When a M'-GdTaO4(11-1)/tetragonal SrS2(100) stack is calculated with r2SCAN+rVV10, the work of separation is 1.25 J m⁻², the minimum interfacial distance is 2.43 Å and the potential step due to the interface dipole is -0.0401 eV.
We ran r2SCAN on the (10-11) surface of AlB2-type VB2 (P6/mmm) and found that its electron work function is 4.7 eV. Experiment gives VB2 (P6/mmm) a work function of 3.95 eV (thermionic emission).
When the interface between Rh(111) and Hf-terminated SrHfO3(101) (orthorhombic perovskite structure) is calculated with r2SCAN+rVV10 with HSE06 band edges, the electron barrier height is 3.03 eV.
When the 2D heterostructure MgAl2S4/HfS2 is calculated with HSE06 with r2SCAN's spin-orbit shift, the calculated band gap of the bottom layer is 2.01 eV and the calculated band gap of the top layer is 3.02 eV.
We ran r2SCAN+rVV10 on monolayer phosphorene on Zn(10-10) and found that its vacuum-level shift ΔE_vac upon sheet adsorption is 0.0716 eV.
When cubic GaP(110) covered by fluorite-type NiSi2(110) is calculated with r2SCAN+rVV10 with HSE06 band edges (remark: this method failed a lab check: a barrier's change between two metals on one substrate), the electron barrier height is 1.05 eV and the hole barrier height is 1.16 eV.
We ran HSE06 with spin–orbit coupling on the InxGa1−xP (x = 0.25)/AlAs heterojunction, coherently strained to (001)-oriented In0.125Al0.875As and found that its conduction band offset ΔEc (positive if lower in the first layer) is -0.0477 eV, its valence band offset ΔEv (positive if lower in the second layer) is 0.233 eV, its calculated band gap of the first layer is 1.73 eV and its calculated band gap of the second layer is 1.91 eV.
We ran r2SCAN+rVV10 on MnSb2F12 in bilayer form and found that its work of separation is 0.281 J m⁻², its shear stiffness Ks is 27.8 GPa/nm and its interlayer gap measured between outermost atom centers is 0.767 Å.
When a fluorite ThO2(110)/orthorhombic ZrGeTe4(010) stack is calculated with r2SCAN+rVV10, the work of separation is 0.360 J m⁻², the minimum interfacial distance is 3.32 Å and the potential step due to the interface dipole is -0.469 eV.
We ran r2SCAN+rVV10 on monolayer HfS2 on ZrN(100) and found that its unrelaxed separation energy per unit area is 1.77 J m⁻², its vertical distance between the monolayer and the surface is 2.68 Å, its contact work function is 2.15 eV and its vacuum-level shift ΔE_vac upon sheet adsorption is 2.83 eV.
When an orthorhombic Ag3AsS4(110)/hexagonal GaN(10-10) stack is calculated with r2SCAN+rVV10, the work of separation is 0.925 J m⁻², the minimum interfacial distance is 2.15 Å and the potential step due to the interface dipole is 0.107 eV.
When a cubic ZnSe2(100)/cubic Ge(100) stack is calculated with r2SCAN+rVV10, the work of separation is 1.27 J m⁻², the minimum interfacial distance is 2.33 Å and the potential step due to the interface dipole is 0.482 eV.
We ran r2SCAN+rVV10 on an orthorhombic Sr2Nb2O7(010)/cubic Ge(110) stack, fit 2 and found that its work of separation is 0.482 J m⁻², its minimum interfacial distance is 1.96 Å and its potential step due to the interface dipole is -0.902 eV.
We ran r2SCAN+rVV10 on the interface between TiN(001) and TiO2-terminated BaTiO3(001) (cubic perovskite structure) and found that its interface distance d_int is 1.86 Å.
When a cubic Ir(111)/cubic AlAs(111)A stack is calculated with r2SCAN+rVV10, the minimum interfacial distance is 2.35 Å and the potential step due to the interface dipole is 0.261 eV.
When I4/mcm Cr5B3(101) on I41/amd YSi2(001), fit 2 is calculated with r2SCAN+rVV10, the work of separation is 3.94 J m⁻², the minimum interfacial distance is 2.06 Å and the work function difference (film minus the substrate) is 0.396 eV.
When a cubic Rb2O(111)/orthorhombic Sb2Se3(101) stack, fit 3 is calculated with r2SCAN+rVV10, the work of separation is 0.334 J m⁻², the minimum interfacial distance is 3.35 Å and the potential step due to the interface dipole is -2.99 eV.
When Al0.75Ga0.25As0.25Sb0.75/InP on InP(001) is calculated with HSE06 with spin–orbit coupling, the valence band offset ΔEv (positive if lower in the second layer) is 0.812 eV, the calculated band gap of the first layer is 1.21 eV and the calculated band gap of the second layer is 1.38 eV.
When a cubic YPt3(100)/tetragonal BaTiO3(100) stack is calculated with r2SCAN+rVV10 (remark: this method failed a lab check: work of separation), the work of separation is 2.87 J m⁻².
When the In0.3125Ga0.6875As0.3125Sb0.6875/GaAs1−xSbx (x = 0.875) heterojunction, coherently strained to (001)-oriented InAs is calculated with HSE06 with spin–orbit coupling, the valence band offset ΔEv (positive if lower in the second layer) is -0.0774 eV and the calculated band gap of the second layer is 0.487 eV.
When cubic AlAs(110) grown on monoclinic AlGa3N4(010) [wurtzite (11-20)] is calculated with r2SCAN+rVV10 with HSE06 band edges, the valence band offset ΔEv (positive if lower in the substrate) is 1.08 eV and the conduction band offset ΔEc (positive if lower in the substrate) is -0.676 eV.
We ran r2SCAN+rVV10 on a bcc W(110)/orthorhombic Cu3Ge(100) stack and found that its work of separation is 3.90 J m⁻², its minimum interfacial distance is 2.48 Å and its work function difference (film minus the substrate) is 0.122 eV.
We ran r2SCAN+rVV10 with HSE06 band edges on orthorhombic GeS(100) grown on orthorhombic BaZnF4(010), fit 2 and found that its valence band offset ΔEv (positive if lower in the substrate) is 4.30 eV and its conduction band offset ΔEc (positive if lower in the substrate) is -1.18 eV.
We ran r2SCAN+rVV10 with HSE06 band edges on the 2D heterostructure PbO/SnSe2 (remark: unreliable, as it has next to no gap; this method failed a lab check: barrier for holes) and found that its valence band offset ΔEv (positive if lower in the top layer) is -0.674 eV.
When the InxGa1−xAs (x = 0.9375)/InxGa1−xAs (x = 0.6875) heterojunction, coherently strained to (001)-oriented In0.75Al0.25As is calculated with HSE06 with spin–orbit coupling, the conduction band offset ΔEc (positive if lower in the first layer) is 0.0393 eV, the valence band offset ΔEv (positive if lower in the second layer) is 0.0330 eV, the calculated band gap of the first layer is 0.333 eV and the calculated band gap of the second layer is 0.405 eV.
We ran r2SCAN+rVV10 on a cubic Lu2O3(110)/cubic ZrO2(110) stack and found that its work of separation is 3.41 J m⁻², its minimum interfacial distance is 2.08 Å and its potential step due to the interface dipole is -0.594 eV.
We ran r2SCAN+rVV10 on P63/mmc GaSe(0001) on C2/c Ta2O5(110) and found that its work of separation is 0.414 J m⁻², its minimum interfacial distance is 2.90 Å and its potential step due to the interface dipole is -0.832 eV.
We ran r2SCAN+rVV10 on a hexagonal C(0001)/cubic CaSe(100) stack, fit 2 and found that its minimum interfacial distance is 3.41 Å and its potential step due to the interface dipole is -0.207 eV.
When the Ge/Si0.34375Ge0.53125Sn0.125 heterojunction, coherently strained to (001)-oriented Si0.1875Ge0.8125 is calculated with HSE06 with spin–orbit coupling, the conduction band offset ΔEc (positive if lower in the first layer) is -0.0787 eV, the valence band offset ΔEv (positive if lower in the second layer) is 0.0994 eV, the calculated band gap of the first layer is 0.710 eV and the calculated band gap of the second layer is 0.730 eV.
We ran r2SCAN+rVV10 with HSE06 band edges on tetragonal ZnSnAs2(100) covered by cubic YMg(100) (remark: this method failed a lab check: a barrier's change between two metals on one substrate) and found that its electron barrier height is 0.270 eV and its hole barrier height is 0.374 eV.
We ran r2SCAN+rVV10 on a tetragonal BaTiO3(100)/tetragonal AgAuF4(100) stack and found that its minimum interfacial distance is 2.13 Å.
When LiPd4Zn8 (I4/mmm) is calculated with r2SCAN, the bulk elastic modulus is 90 GPa.